First-principles data

We ran DFT (PBEsol) on C₂N₂NbTi₃ (space group #139) (lattice parameters set to HfTi₃C₂N₂ values) and found that its phonon-limited basal-plane resistivity at room temperature is 22.21 μΩ cm, its phonon-limited electrical resistivity ρc at room temperature is 30.27 μΩ cm, its dimensionless electron–phonon coupling λel-ph is 0.663 and its mean free path le of conduction electrons at room temperature is 4.050 nm.
We ran hybrid DFT (HSE06) on BaO₂Zn (space group #152) (uniaxial [0001] strain of -3.6%, laterally clamped) and found that its theoretical Eg^dir is 4.191 eV.
When Br₄I₂Rb₂Ti (space group #12) is calculated with DFT (PBEsol) (remark: without LO-TO splitting), the maximum zone-center phonon frequency (no LO-TO splitting) is 257 cm-1.
When MoO₄Y (space group #15) is calculated with OFR2, the net spin moment is 0.17 Bohr magnetons per atom.